r2SCAN run on Cd5HgS3Se3 (space group Cm) finished: average volume per atom = 27.3 Å³/atom
TASK run on alumina (space group Pm), neutral Al-site vacancy (V_Al) (site 5 of 6), supercell size: 30 atoms finished: total magnetization of the cell = 3 μB, maximum site-projected spin moment = 0.672 μB
PBEsol run on SrCaAg2As2 (space group P-3m1) finished: K0 = 59 GPa
SG4 run on CaAu2Al (space group R-3m), (11-20) surface, 8.9 Å thick (remark: doubtful: it includes the strain energy of another functional's geometry) finished: specific surface energy = 1.10 J/m²
HSE06 run on Ga6Se5S, sheet finished: calculated width of the largest electronic gap close to EF = 2.955 eV, calculated gap between the highest occupied and lowest unoccupied levels = 2.955 eV
MACE-MPA-0 (machine-learned potential) run on Mn3Co4Al (space group I4/mmm), substitutional Ga impurity at the Al site (Ga_Al), site fraction 1/4 finished: substitution energy E_sub = 0.47 eV
r2SCAN+rVV10 run on VPO4F (space group P-1), neutral P vacancy, 28-atom cell, from the pure elements finished: formation enthalpy = 8.36 eV
rev-vdW-DF2 run on Ti2TaMo6 (space group C2/m) (remark: doubtful: it includes the strain energy of another functional's geometry) finished: ΔEf = -0.09 eV per atom
r2SCAN+rVV10 run on Ca2NbN3 (space group Cmc21), neutral interstitial H (H_i), supercell size: 36 atoms finished: calculated width of the largest electronic gap close to EF = 2.378 eV, calculated gap between the highest occupied and lowest unoccupied levels = 0.315 eV
optB86b-vdW run on In3Te4 (space group R-3m) finished: N(E) within ~0.4 eV of EF = 0.270 states/eV per atom
WC run on Ti2Pt2GaSb (space group I-42d), (110) surface, 6.4 Å film finished: calculated bandgap energy = 0.00 eV
rSCAN run on Al2AsSb (space group Fdd2) finished: orientationally averaged effective hole mass (harmonic average) = 0.271 mₑ
PET-OMAD-S (machine-learned potential) run on VCr2AlB4 (space group Pmmm), substitutional W impurity at the vanadium site (W_V), site fraction 1/4 finished: substitution energy E_sub = 1.58 eV
r2SCAN run on aluminum arsenate (space group P21), (100) surface, 13.3 Å thick (remark: doubtful: a missing or small moment may come from starting with too little spin, or none) finished: E_vac − EF = 7.57 eV
SOGGA11 run on NbRuNiAl (space group I-4m2), substitutional Ir impurity at the Ru site (Ir_Ru), site fraction 1/8 (remark: doubtful: it includes the strain energy of another functional's geometry) finished: substitution energy E_sub = -0.52 eV
HSE06 run on NaAgGa2Se4 (space group I-4) finished: conduction-band effective mass = 0.17 mₑ